Compound  Space group  System  Functional  Remark  Result
ordered Cd0.5Hg0.5S0.5Se0.5(11-20)  R3m, No. 160  8.6 Å thick layer  PBE+D3  -  theoretical bandgap 1.09 eV
Pb3ZrTi2O9  Pm, No. 6  Nb incorporated on the Ti sublattice (NbTi) (5-fold site), site fraction 1/4  HSE06  -  theoretical largest eigenvalue gap in the neighborhood of the Fermi level 3.125 eV; theoretical ε(lowest unoccupied) − ε(highest occupied) 0.000 eV
CaBi2  Cmcm  (001) surface, 4.5 Å film  r²SCAN+rVV10  doubtful  electronic DOS in a window of about ±0.2 eV centered on the Fermi energy 0.850 states/eV per atom
MoReS2Se2  Cm, No. 8  freestanding sheet, thickness of 2 layers  PBE+D3(BJ)  -  cleavage energy 0.63 J m⁻²